DFT results

r2SCAN gives K-site Cs (CsK) in KNaTa2O6 (Fm-3m) (1 in 4) a lattice constant a of 7.967 Å, a mean distance from the doped site to its 12 nearest neighbours of 2.874 Å and a change in volume per atom of 1.180 %.

PBEsol+DMFT gives B20 RuGe (P213) a largest lasting moment of a d shell in the paramagnet of 0.084 μB and a largest instantaneous moment of a d shell of 1.468 μB.